Mg2Hf5Zr3Zn2 (Imm2, no. 44); HSE06; calculated band gap: 0.00 eV